Calculated properties

According to r²SCAN, a Si dangling bond (backed by three Si, a model of the Pb1 centre) with added SH near the interface of Si(001)/Si4O5N2 system (1.1 Å into the Si from interface 2) (remark: one site in one model; shallow levels aren't counted; a lower structure may be missing) has a stable charge q for EV ≤ EF ≤ EC of Si of 0.00 e.
According to r²SCAN, a Si monovacancy near the SiO2/Si(001) interface (model 3) (2.0 Å into the Si from interface 2, at a site bonded to 4 Si) (remark: one site in one model; shallow levels aren't counted; the defect moves or rebonds away from this site; includes a wider rearrangement of the stack) has a stable charge q for EV ≤ EF ≤ EC of Si of 0.00 e.
At the TASK level, an O vacancy near the interface of HfO2/SiO2 on the Si(001) substrate (1.6 Å into the amorphous HfO2 from interface 2, the first interface of SiO2 with HfO2, at a site bonded to 3 Hf) (remark: one site in one model; shallow levels aren't counted; the defect moves or rebonds away from this site; a lower structure may be missing) shows a stable charge q for EV ≤ EF ≤ EC of Si of 2 e.
At the r²SCAN level, HfO2/Si(001) interface with a nearby oxygen vacancy (3.8 Å into the amorphous HfO2 from interface 1, the upper (001) face of Si against HfO2, at a site bonded to 4 Hf) (remark: one site in one model; shallow levels aren't counted; a lower structure may be missing) shows a stable charge q for EV ≤ EF ≤ EC of Si of 2 e.